With MACE-MPA-0 (machine-learned potential), we obtain for the (100) LaSi₂TaO₈ surface in I4̄m2 (film thickness 10.3 Å) a surface energy of 0.44 J m⁻².
With DFT (PBEsol), we obtain for Ge replacing Ga (site 1 of 2) in InGa₂Al₃N₆ in P3m1 (1/6 substitution) a substitutional energy of 1.73 eV.
With DFT (PBEsol), we obtain for the (001) fcc Fe surface in Fm3̄m (film thickness 3.5 Å) (remark: not the ground state) a total magnetic moment per atom of 2.77 μB per atom.
Calculations on LaTiGe₂ in Cmcm with DFT (PBEsol) yield a length of lattice vector a of 4.196 Å, a unit-cell parameter b of 19.31 Å and a c lattice constant of 4.149 Å.
With PBE+rVV10L, we obtain for a neutral F self-interstitial in α-CaF₂ (supercell of 24 atoms, under fluorine-rich conditions) (remark: doubtful: it includes the strain energy of another functional's geometry) an energy of formation of 1.11 eV.
With PET-OMat-S (machine-learned potential), we obtain for CoCu₂ in C2/m (remark: without LO-TO splitting) a highest-frequency Γ mode without LO–TO splitting of 273 1/cm.
Calculations on a neutral F vacancy defect (site 1 of 3) in CsBrF₄ in Immm (calculated in a cell of 24 atoms) with PBE0@PBE (remark: doubtful) yield a theoretical largest gap near E_F of 3.482 eV.
With SevenNet-0 (machine-learned potential), we obtain for the (100) CoPtNi surface in P4/nmm (film thickness 3.9 Å) a surface energy of 1.97 J m⁻².
With HSE06@PBE, we obtain for ordered Mg₀.₅Zn₀.₅F₂ in Cmmm a theoretical energy band gap of 7.31 eV.
With DFT (PBEsol), we obtain for the (001) NbH surface in I4/mmm (film thickness 5.9 Å) a surface energy of 2.73 J m⁻².
With HSE06+D3(BJ), we obtain for the (110) chalcopyrite CuGaSe₂ surface (film thickness 5.9 Å) a theoretical energy band gap of 1.46 eV. Experiment gives bulk CuGaSe2 (chalcopyrite, I-42d) a band gap of 1.63 eV (298 K).
Calculations on the (100) Ti₂BC surface in P2₁/m (film thickness 8.7 Å) with DFT (r2SCAN) yield a surface energy of 1.75 J m⁻².